DFT results

Calculations on the (0001) surface of W₂ScCsO₈ (P3̄m1) with RPBE (remark: relaxed again to a c axis 9% longer than its try's) yield a H adsorption energy (RPBE) of 1.57 eV.

With r²SCAN+rVV10, we obtain for Rb₃Br₂Cl (I4/mmm) a magnetic moment per atom of 0.00 Bohr magnetons per atom.

Calculations on Nb₄InCu₈Y₃Sr₈O₃₂ (P1) with DFT-r2SCAN yield a volume of 12.3 A^3/atom.

Calculations on Ga₃CoNb₂ (P6₃/mmc) with DFT-r2SCAN yield a bulk modulus B of 173 GPa.